PET-OMat-S (machine-learned potential) gives orthorhombic FeCoTe2 (Imm2, no. 44) (biaxially strained by +1.2% in the (001) plane) a cell volume per atom of 18.5 Å^3/atom.
PBEsol predicts that FeB-type MnB (Pnma) (+1.5% biaxial strain in the (001) plane) (remark: doubtful) has a ΔE vs. the undeformed cell of 6.307 meV per atom.